{"formula": "α-cristobalite SiO2(101) with 4.9 single silanols per nm²", "case": "C atom (in a molecule with no bond to the surface; bonded to 3 H and Si; one of 3 alike) of intact adsorbed SiMe3(NH2), coverage 0.61 per nm²", "xc": "PBEsol ΔSCF on r2SCAN+rVV10 geometries", "remark": "its lab check passed, but had no case like this", "C 1s core ionization energy (relative to the vacuum level of the surface with no adsorbate, calibrated using one experimental peak) [eV]": 289.77}
{"formula": "clean α-Al2O3(1-102) surface", "case": "C atom (bonded to H and 2 C) of intact adsorbed acetylacetone (enol), coverage = 0.82/nm2", "xc": "PBEsol ΔSCF on r2SCAN+rVV10 geometries", "remark": "at best metastable, as a reacted form is lower", "C 1s core ionization energy (relative to the vacuum level of the surface with no adsorbate, calibrated using one experimental peak) [eV]": 290.85}